First-principles data

Crystal; Symmetry; Functional; Remark; Net moment [μB per atom]
La4Pt4Sr; No. 62; DFT (r2SCAN); -; 0.00
Mg2MnO6W; No. 146; PBE0; -; 0.00
BiMoO4; No. 14; DFT (r2SCAN); -; 0.17
F40FeIn7Mg8; No. 5; DFT (r2SCAN); the magnetic order is undecided; 0.09
Mo4Nb5; No. 139; DFT (r2SCAN); -; 0.00
Sr8V6O19; C2/m; DFT (r2SCAN); the magnetic order is undecided; 0.24
Hf5N6Na; No. 12; DFT (r2SCAN); -; 0.00
As8In7MnS32; No. 82; r2SCAN+rVV10; the magnetic order is undecided; 0.08